formula; case; method; remark; result
adsorbed SiF4 on a bare monoclinic HfO2 (001) surface; undissociated, 0.95 molecules/nm²; r2SCAN+rVV10; "the surface is metastable, as it has a lower form; at best metastable, as a reacted form is lower in r2SCAN+rVV10; a bond of the surface opens"; "shortest bond from adsorbate F to surface Hf 2.20 angstrom; shortest bond from adsorbate Si to surface O 1.64 angstrom; largest change in Si-F bond length on adsorption 0.163 angstrom"
SiF3 bound to the Si-terminated (210) face of HfSi (unit cell with b < c < a); -; rev-vdW-DF2; -; "shortest F–Hf bond length between adsorbate and surface 2.35 angstrom; shortest Si–Hf bond length between adsorbate and surface 2.62 angstrom; length of the longest F-Si bond within the adsorbed species 1.74 angstrom"